Computed values

I atom elimination from GaF2I upon gas-phase electron capture to leave the GaF2⁻ anion by CCSD(T)//ωB97X-D3(BJ) (remark: not checked against measurements) -> thermochemical threshold energy at 0 K 0.05 eV
gas-phase ion-pair formation e⁻ + SeMe(SMe) → SeMe⁺ + SMe⁻ + e⁻ by B2GP-PLYP-D3(BJ)//ωB97X-D3(BJ) (remark: not checked against measurements) -> thermochemical threshold energy at 0 K 9.42 eV
gas-phase dissociative electron attachment e⁻ + InMe(AsH3) → In(AsH3) + CH3⁻ by CCSD(T)//ωB97X-D3(BJ) (remark: not checked against measurements) -> thermochemical threshold energy at 0 K 2.27 eV
gas-phase ion-pair formation e⁻ + MoPhF5 → MoPhF4⁺ (rearranged) + F⁻ + e⁻ by PBE0-D3(BJ)//ωB97X-D3(BJ) (remark: not checked against measurements; a ground state's spin is unsure) -> thermochemical threshold energy at 0 K 8.27 eV
gas-phase dissociative electron attachment e⁻ + CuCp(C2H4) → Cu(C2H4)⁻ (as loosely held pieces) + Cp by PBE0-D3(BJ)//ωB97X-D3(BJ) (remark: not checked against measurements) -> thermochemical threshold energy at 0 K 2.76 eV
the gas-phase dissociative electron attachment e⁻ + CH3Cl → CH2Cl + H⁻ by PBE0-D3(BJ)//ωB97X-D3(BJ) (remark: not checked against measurements) -> thermochemical threshold energy at 0 K 3.46 eV
gas-phase dissociative ionization e⁻ + InCpMe → InCp + CH3⁺ + 2 e⁻ by r2SCAN-D4//ωB97X-D3(BJ) (remark: not checked against measurements) -> thermochemical threshold energy at 0 K 10.34 eV
appearance of O⁺ from gaseous SeOBr under electron impact (co-products: SeBr + 2 e⁻) by PBE0-D3(BJ)//ωB97X-D3(BJ) (remark: not checked against measurements) -> thermochemical threshold energy at 0 K 17.68 eV
the gas-phase dissociative electron attachment e⁻ + GeCl3(NEtMe) → GeCl2(NEtMe)⁻ + Cl by ωB97M-V//ωB97X-D3(BJ) (remark: not checked against measurements) -> thermochemical threshold energy at 0 K 0.71 eV
gas-phase dissociative electron attachment e⁻ + HfF4(SMe2) → HfF3(SMe2) + F⁻ by B2GP-PLYP-D3(BJ)//ωB97X-D3(BJ) (remark: not checked against measurements) -> thermochemical threshold energy at 0 K 3.67 eV
dissociative electron capture by Ru(PF3)3 in the gas phase giving Ru(PF3)2 + PF3⁻ by B2GP-PLYP-D3(BJ)//ωB97X-D3(BJ) (remark: not checked against measurements; a ground state's spin is unsure) -> thermochemical threshold energy at 0 K 2.39 eV
the gas-phase ion-pair formation e⁻ + IrF(CO)2 → IrF(CO)⁻ + CO⁺ + e⁻ by CCSD(T)//ωB97X-D3(BJ) (remark: not checked against measurements) -> thermochemical threshold energy at 0 K 13.36 eV
gas-phase dissociative ionization e⁻ + InHEt2 → InHEt + C2H5⁺ + 2 e⁻ by PBE0-D3(BJ)//ωB97X-D3(BJ) (remark: not checked against measurements) -> thermochemical threshold energy at 0 K 10.49 eV
gas-phase dissociative ionization e⁻ + Rh(EtCp)(cod) → Rh(cod)⁺ + EtCp + 2 e⁻, cod: 1,5-cyclooctadiene by B2GP-PLYP-D3(BJ)//ωB97X-D3(BJ) (remark: not checked against measurements) -> thermochemical threshold energy at 0 K 10.30 eV
reaction GeF4(OH2)(g) + e⁻ → GeF3(OH2)(g) + F⁻(g) by PBE0-D3(BJ)//ωB97X-D3(BJ) (remark: not checked against measurements) -> thermochemical threshold energy at 0 K 1.78 eV
gas-phase ion-pair formation e⁻ + SnH2(tBu) → SnH2⁻ + tBu⁺ + e⁻ by r2SCAN-D4//ωB97X-D3(BJ) (remark: not checked against measurements) -> thermochemical threshold energy at 0 K 6.68 eV